DFT results

compound  symmetry  method  electron effective mass m* [m_e]
C22H14N2  P-1  r2SCAN+rVV10  2.00
Cu2WO5  C2/m  r2SCAN meta-GGA  9.80
SrLaAuSe3  P21/m  r2SCAN+rVV10  0.29
C22H16N2O14  P-1  r2SCAN+rVV10  39.00